Calculated properties

When RhRuNiCr [Pmmm, no. 47] is calculated with DFT (r2SCAN), the ε2^inter(3 eV) is 25 and the ε2^inter(5 eV) is 5.8.
When Cu₄RhNi₄ [I4/mmm, no. 139] is calculated with DFT (r2SCAN), the ε2^inter(3 eV) is 11 and the ε2^inter(5 eV) is 5.2.
We ran DFT (r2SCAN) on ZrCu₂Si [Cmcm, no. 63] and found that its ε2^inter(3 eV) is 15 and its ε2^inter(5 eV) is 11.
We ran DFT (r2SCAN) on AlZn₂Cu₆ [C2/m, no. 12] and found that its ε2^inter(0.5 eV) is 57, its ε2^inter(0.75 eV) is 24, its ε2^inter(1 eV) is 15, its ε2^inter(1.25 eV) is 8.0, its ε2^inter(1.5 eV) is 5.0 and its ε2^inter(2 eV) is 5.2.